- reaction Al(CH3CH(CH2)CH3)3* → Al(CH3CH(CH2)CH3)2* + CH3CH(CH2)CH3* on Al/Ni-terminated NiAl(110) precovered with 6.1 Cl per nm², lateral cell area: 1.64 nm²: RPBE//rev-vdW-DF2 (remark: the saddle has no imaginary mode on a rigid slab; the layer rearranges into a higher form than its reference, and a lower one may exist; the search may have missed a lower arrangement of the layer; the saddle is mainly another motion than the bond's breaking) transition-state energy relative to the gas-phase reactant 1.76 eV
- Mo((CH3)3CN)2(N(CH3)2)2* → Mo(CH3C(CH2)(CH3)N)((CH3)3CN)(N(CH3)2)2* + H* on Mo(321) at an B precoverage of 16.2 nm⁻², lateral cell area: 1.67 nm²: RPBE//rev-vdW-DF2 (remark: the barrier may be far too high, as the path may not begin at the reactant's lowest pose) transition-state energy relative to the gas-phase reactant 0.56 eV
- dissociation of adsorbed N2H4 into adsorbed NH2NH and H on CH2CHCH2-precovered Rh(211) (2.8 CH2CHCH2 per nm²), lateral cell area: 1.07 nm²: RPBE//rev-vdW-DF2 (remark: any barrier to entering the layer is left out) transition-state energy relative to the gas-phase reactant 0.63 eV
- reaction Cu(P(CH3)3)(acac)* → Cu(acac)* + P(CH3)3* on Al-terminated θ-CuAl2(001) precovered with 16.4 H per nm², 1.83 nm² cell, acac: acetylacetonate: RPBE//rev-vdW-DF2 (remark: the saddle has no imaginary mode on a rigid slab; the surface itself rearranges; the layer rearranges into a higher form than its reference, and a lower one may exist; may include a further rebuilding of the surface) transition-state energy relative to the gas-phase reactant 1.81 eV
- loss of one H atom from adsorbed CH3OH to the Ru(0001) surface, leaving CH3O* and H*, at an oxygen precoverage of 5.9 atoms per nm², lateral cell area: 1.02 nm²: optB88-vdW//rev-vdW-DF2 (remark: the same calculation in rev-vdW-DF2 missed its lab check on clean surfaces' barriers; any barrier to entering the layer is left out) transition-state energy relative to the gas-phase reactant 0.00 eV
- the reaction BH2OC(CH3)(CHC(CH3)(O))* → acac* + BH2* on Ir(100), acac: acetylacetonate: RPBE//rev-vdW-DF2 (remark: the barrier may be far too high, as the path may not begin at the reactant's lowest pose; a reactant or product has no intact minimum; further bonds break past the saddle) transition-state energy relative to the gas-phase reactant 0.85 eV
- reaction Ni(tmeda)Cl2* → NiCl2* + tmeda* on Ni/Si-terminated NiSi(111) precovered with 2.6 N(CH3)2 per nm², 1.54 nm² cell, tmeda: tetramethylethylenediamine: optB88-vdW//rev-vdW-DF2 (remark: the same calculation in rev-vdW-DF2 missed its lab check on clean surfaces' barriers; the path may rise further; any barrier to entering the layer is left out; only an estimate, as no saddle converged) transition-state energy relative to the gas-phase reactant -0.99 eV
- reaction HF* → F* + H* on Si-terminated MnP-type RhSi(011) (axes b < a < c) precovered with 10.1 F per nm², lateral cell area: 1.58 nm²: optB88-vdW//rev-vdW-DF2 (remark: the same calculation in rev-vdW-DF2 missed its lab check on clean surfaces' barriers; the layer has a lower arrangement that the search missed; the surface itself rearranges; counts from the reactant's rearranged layer; the top may be too high, as its layer is in a higher form than the reactant's; may include a further rebuilding of the surface; any barrier to entering the layer is left out) transition-state energy relative to the gas-phase reactant 0.08 eV
- the reaction Si2H6* → 2 SiH3* on Si-terminated tetragonal MoSi2(112) precovered with 19.4 Mo per nm², 1.24 nm² cell: r²SCAN+rVV10//rev-vdW-DF2 (remark: the same calculation in rev-vdW-DF2 missed its lab check on clean surfaces' barriers; the surface itself rearranges; the layer rearranges into a lower form than its reference; the path may rise further; only an estimate, as no saddle converged; further bonds break past the saddle) transition-state energy relative to the gas-phase reactant -3.44 eV
- reaction NiCp(NO)* → Ni(Cp)* + NO* on Ni-terminated δ-Ni2Si(100) (axes b < a < c) precovered with 3.8 Cl per nm², lateral cell area: 1.05 nm²: r²SCAN+rVV10//rev-vdW-DF2 (remark: the same calculation in rev-vdW-DF2 missed its lab check on clean surfaces' barriers; the layer rearranges into a higher form than its reference, and a lower one may exist) transition-state energy relative to the gas-phase reactant -2.37 eV, ΔE_a,app (covered − clean), with gas-phase reference states 0.23 eV
- the reaction Co(EtCp)2* → Co(cyclo[C(CHCH3)CHCHCHCH])(EtCp)* + H* on Si-terminated CoSi2(111) precovered with 5.4 Cl per nm², 1.49 nm² cell: rev-vdW-DF2 (remark: this method missed its lab check on clean surfaces' barriers) transition-state energy relative to the gas-phase reactant -1.38 eV, ΔE_a,app (covered − clean), with gas-phase reference states -0.83 eV
- surface reaction Ni(CH2CHCH2)2(a) → Ni(CH2CHCH2)(a) + CH2CHCH2(a) on Si-terminated NiSi2(111) with H preadsorbed at 7.8 atoms nm⁻², lateral cell area: 1.15 nm²: r²SCAN+rVV10//rev-vdW-DF2 (remark: the same calculation in rev-vdW-DF2 missed its lab check on clean surfaces' barriers) transition-state energy relative to the gas-phase reactant -1.23 eV, ΔE_a,app (covered − clean), with gas-phase reference states 1.80 eV
- reaction Ru(dmbd)(CO)3* → Ru(CH3C(CH2)C(CH2)CH2)(CO)3* + H* on Al-terminated RuAl(100) precovered with 22.3 Ru per nm², 1.61 nm² cell, dmbd: 2,3-dimethylbutadiene: RPBE//rev-vdW-DF2 (remark: the search may have missed a lower arrangement of the layer) transition-state energy relative to the gas-phase reactant -2.41 eV
- step SiCl4* → SiCl3* + Cl* on O-precovered CsCl-type RuSi(110) (Ru/Si termination, 12.3 O nm⁻²), lateral cell area: 0.97 nm²: RPBE//rev-vdW-DF2 (remark: the layer has a lower arrangement that the search missed; the surface itself rearranges; counts from the reactant's rearranged layer; the search may have missed a lower arrangement of the layer; may include a further rebuilding of the surface; only an estimate, as no saddle converged; DFT didn't follow the whole path) transition-state energy relative to the gas-phase reactant 2.66 eV
- transfer of an hfac ligand from adsorbed AlH2(hfac) to the Cu(111) surface to leave adsorbed AlH2, hfac: hexafluoroacetylacetonate: optB88-vdW//rev-vdW-DF2 (remark: the same calculation in rev-vdW-DF2 missed its lab check; DFT didn't follow the whole path; the top lies below the separated reactants or products) transition-state energy relative to the gas-phase reactant 0.29 eV
- reaction AlCpI2* → AlCpI* + I* on Al-terminated Ni2Al3(10-11): rev-vdW-DF2 (remark: this method missed its lab check) transition-state energy relative to the gas-phase reactant -2.71 eV